Calculated properties

gaseous Fe(CO)3(PF3)⁻, doublet, anion of: tricarbonyl(trifluorophosphine)iron
functional: ωB97X-D3(BJ)
Fe partial atomic charge (Hirshfeld): -0.21 e
sum of the C and O Hirshfeld charges in each carbonyl ligand: -0.21 e
Hirshfeld charge on coordinated phosphorus trifluoride: -0.17 e
Hirshfeld spin population on the Fe atom: 0.87
net spin population on each carbon monoxide ligand by Hirshfeld partitioning: 0.04
Hirshfeld α−β population summed over the PF3 ligand: 0.00